Within PBE, orthorhombic C1 Nb2 Si1 (space group Pmmn) (external pressure of 16 GPa) is found to have a volume of 13.3 Å³/atom.

Within r2SCAN, VCuI2F (space group P2/m) is found to have a total magnetic moment per atom of 0.60 μB per atom.

Within HSE06@PBE, Ga5AlN6 (space group P3m1) (-1.5% biaxial strain in the (0001) plane) is found to have a calculated energy gap of 3.54 eV.

trigonal ordered Hg0.5Zn0.5S (space group P3m1) was studied in r2SCAN+D3(BJ), where its directional harmonic mean hole mass ⟨1/m_h*⟩⁻¹ equals 0.316 m_e.

Within PBE, trigonal Ge3 Mg1 O6 Zn2 (space group P3m1) is found to have a formation energy per atom of -1.24 eV atom⁻¹.

Measurements on Au2 Mn1 (tetragonal, I4/mmm) at ambient pressure find a saturation moment per atom of 1.13 μB (in a saturating field, field-induced ferromagnetic state, fields up to 300 kOe, pulsed-field magnetization). tetragonal Au2 Mn1 (space group I4/mmm) (external pressure of 5 GPa) was studied in PBE, where its total magnetic moment per atom equals 1.33 μB per atom.

Within MACE-MPA-0 (machine-learned potential), Cd3HgS2Se2 (space group Pmm2) (+1.5% biaxial strain in the (100) plane, other dimensions held) is found to have an elastic strain energy of 3.834 meV/atom and a mean biaxial stress (tension positive) of 1.392 GPa.

monoclinic Hf3 Sc1 Si8 Ti4 (space group Pm) was studied in PBEsol (remark: doubtful: the average over energy may be far from the value at the Fermi level itself, and can even change the other way), where its DOS within ~0.4 eV of E_F equals 0.397 states/eV per atom.